Simulation summary

Si3NbO8 in Cmmm / GGA-PBEsol / theoretical density 4.818 g/cm^3 / ⟨dNN⟩ 1.847 angstrom / b-axis length 9.677 angstrom / c-axis lattice parameter 2.753 angstrom / average nearest-neighbor distance at the 8-coordinate Si site 2.046 angstrom
Y3Ni2AgAl3 in P-62m / r²SCAN / theoretical density 5.528 g/cm^3 / ⟨dNN⟩ 2.751 angstrom / unit-cell parameter a 7.072 angstrom / c-axis lattice parameter 3.974 angstrom / average nearest-neighbor distance at the 6-coordinate Ag site 2.669 angstrom